Simulation summary

harmonic transition-state theory on optB88-vdW//rev-vdW-DF2 run on CH3CH2I* → CH3CHI* + H* on EtCp-precovered Ir(111) (1.9 EtCp/nm²), A = 1.61 nm² (remark: the same calculation in rev-vdW-DF2 missed its lab check on clean surfaces' barriers; any barrier to entering the layer is left out; may be too fast, as any rise to the separated fragments isn't counted; a reactant or product has no intact minimum) finished: log10 of the reaction probability per collision from the gas (300 °C, if the layer doesn't block it) = -4.4
harmonic transition-state theory on RPBE//rev-vdW-DF2 run on the reaction Si3H8* → SiH3SiHSiH3* + H* on Si-terminated NbSi2(10-12) precovered with 7.8 CH3O per nm², 1.53 nm² cell (remark: the surface itself rearranges; the barrier may be too low, as DFT didn't follow the whole path) finished: log10 of the reaction probability per collision from the gas (300 °C, if the layer doesn't block it) = -28.3
harmonic transition-state theory on RPBE//rev-vdW-DF2 run on Si3H8* → SiH3SiHSiH3* + H* on Cl-precovered Ni/Si-terminated NiSi(111) (6.9 Cl/nm²), A = 1.16 nm² (remark: no saddle was found on the path) finished: log10 of the reaction probability per collision from the gas (300 °C, if the layer doesn't block it) = -23.0
harmonic transition-state theory on rev-vdW-DF2 run on the reaction AlH3(N(CH3)3)* → AlH2(N(CH3)3)* + H* on Al/Rh-terminated RhAl(110) precovered with 11.9 F per nm², 1.01 nm² cell (remark: this method missed its lab check on clean surfaces' barriers; the layer has a lower arrangement that the search missed; the saddle has no imaginary mode on a rigid slab; the surface itself rearranges; counts from the reactant's rearranged layer; may include a further rebuilding of the surface; any barrier to entering the layer is left out; the saddle is mainly another motion than the bond's breaking; may be too fast, as any rise to the separated fragments isn't counted) finished: log10 of the reaction probability per collision from the gas (300 °C, if the layer doesn't block it) = 0.0
harmonic transition-state theory on rev-vdW-DF2 run on CH3CH2I* → C2H5* + I* on Ru(0001) with 1.9 chd per nm², 1.59 nm² cell, chd: 1,3-cyclohexadiene (remark: this method missed its lab check on clean surfaces' barriers; any barrier to entering the layer is left out; further bonds break past the saddle) finished: log10 of the reaction probability per collision from the gas (300 °C, if the layer doesn't block it) = 0.0
harmonic transition-state theory on RPBE//rev-vdW-DF2 run on RuCl4* dissociation to RuCl3* + Cl* on the Ru/Si termination of CsCl-type RuSi(110), Cl-precovered at 6.2 nm⁻², A = 0.97 nm² (remark: the saddle has no imaginary mode on a rigid slab; the surface itself rearranges; the layer rearranges into a higher form than its reference, and a lower one may exist; the search may have missed a lower arrangement of the layer; any barrier to entering the layer is left out; may be too fast, as any rise to the separated fragments isn't counted) finished: log10 of the reaction probability per collision from the gas (300 °C, if the layer doesn't block it) = -14.4
harmonic transition-state theory on rev-vdW-DF2 run on SiH3N(CH3)2* → SiH2N(CH3)2* + H* step on Si-terminated CoSi2(111) at a 1,4-diisopropyl-1,4-diazabutadiene (iPr-dad) precoverage of 0.7 nm⁻², 1.49 nm² cell, iPr-dad: 1,4-diisopropyl-1,4-diazabutadiene (remark: this method missed its lab check on clean surfaces' barriers; any barrier to entering the layer is left out; the saddle is mainly another motion than the bond's breaking; may be too fast, as any rise to the separated fragments isn't counted) finished: log10 of the reaction probability per collision from the gas (300 °C, if the layer doesn't block it) = -2.4
harmonic transition-state theory on optB88-vdW//rev-vdW-DF2 run on reaction MoCp2Cl2* → MoCpCl2* + (Cp)* on Mo(110) precovered with 11.4 H per nm², A = 1.75 nm² (remark: the same calculation in rev-vdW-DF2 missed its lab check on clean surfaces' barriers; any barrier to entering the layer is left out; DFT didn't follow the whole path; may be too fast, as any rise to the separated fragments isn't counted) finished: log10 of the reaction probability per collision from the gas (300 °C, if the layer doesn't block it) = 0.0